Simulation summary

We ran r2SCAN+D3(BJ)-ATM on Ga substituting for Al in a sheet of AlAsSiS (1 in 12) and found that its substitution energy is 0.50 eV.

We ran r2SCAN on monoclinic La3Al4GaSnO14 (space group C2, no. 5) and found that its energy of formation is -3.22 eV/atom.

We ran PBEsol on the neutral Lu vacancy (V(Lu)) in cubic Rb2LiLuCl6 (space group Fm-3m, no. 225) (cell size N_atoms = 40) and found that its mean outward shift of the defect site's first shell of neighbours is -0.176 Å and its largest shift of a host atom is 0.987 Å.

When the neutral Sn vacancy (V(Sn)) (next to 3 Au and 3 Cu) in trigonal CoAu2CuSn4 (space group P3m1, no. 156) (32-atom supercell, referenced to the pure elements) is calculated with r2SCAN, the defect formation energy is 1.28 eV.